Simulation summary

Q: What does DFT-PBE give for MgSiO3 (space group Imm2)?
A: The calculated widest gap in the density of states around EF is 4.368 eV and the calculated occupied-unoccupied gap is 4.368 eV.
In experiments on MgSiO3 (enstatite, Pbca), the band gap is 8.8 eV (300 K, normal-incidence specular reflectance).

Task: estimate the DFT-r2SCAN result for ordered In₀.₂₅Al₀.₇₅As (space group Amm2, no. 38).
Answer: volume per atom 24.2 Å^3/atom

Q: What does DFT-PBE give for ordered IrAl₀.₅Ga₀.₅ (space group P4/mmm, no. 123)?
A: The calculated bandgap energy is 0.00 eV.

Q: What does DFT-PBEsol give for LuIn₃ (space group Pm3̄m, no. 221)?
A: The formation enthalpy is -0.39 eV atom⁻¹.

Q: What does LAK give for Ta₃Nb₃PN₅ (space group C2, no. 5) (remark: doubtful: it includes the strain energy of another functional's geometry)?
A: The excess enthalpy over a mechanical mixture of C2 TaNbP₂ and C2 TaNbN₂ is 169.7 meV atom⁻¹.

Q: What does PET-OMAD-S (machine-learned potential) give for a neutral Si monovacancy (VSi) (site 3 of 7) in ordered Ge₀.₁₂₅Si₀.₈₇₅ (space group P3m1, no. 156) (32-atom cell, Si-rich)?
A: The defect formation enthalpy ΔHf is 2.86 eV.

Q: What does PET-OMat-S (machine-learned potential) give for the (11-20) surface of delafossite AgInO2 (space group R-3m) (8.2 Å film)?
A: The surface formation energy is 0.82 J m-2.

Task: estimate the DFT-PBEsol result for the (101̄0) surface of NiFe (space group R3̄m, no. 166) (3.6 Å film).
Answer: net magnetization 1.78 μB/atom

Q: What does SevenNet-l3i5 (machine-learned potential) give for the (112̄0) surface of InAlPSb (space group R3m, no. 160) (6.3 Å film)?
A: The surface formation energy is 0.37 J m-2.

Q: What does MACE-MPA-0 (machine-learned potential) give for V substituting for Hf in HfTiN2 (space group P4/mmm) (1 in 8)?
A: The substitution energy is 1.33 eV.

Q: What does HSE06@PBE give for a two-dimensional (2D) nanosheet of HfZrN₂Cl₂?
A: The ionization potential (IP) is 7.33 eV.

Q: What does DFT-PBEsol give for Na₃LiC₂O₆ (space group Cm, no. 8)?
A: The average distance d_avg from Na to the 6 nearest atoms is 2.430 Å and the average distance d_avg from Li to the 6 nearest atoms is 2.319 Å.

Q: What does PBE+rVV10L give for ScGa₃O₆ (space group R3, no. 146) (remark: doubtful: it includes the strain energy of another functional's geometry)?
A: The excess enthalpy over a mechanical mixture of R3̄c Sc₂O₃ and R3̄c Ga₂O₃ is 22.80 meV atom⁻¹.

Task: estimate the DFT-PBE result for the (112̄0) surface of ScNbCo₂Sb₂ (space group R3m, no. 160) (4.2 Å film).
Answer: calculated bandgap energy 0.17 eV

Q: What does DFT (LDA) give for SnGe₂Si₃C₆ (space group P6̄2m, no. 189)?
A: The me* is 0.37 m_e.

Q: What does DFT-PBEsol give for MgCdZnO₃ (space group Cm, no. 8)?
A: The volume per atom is 13.1 Å^3/atom.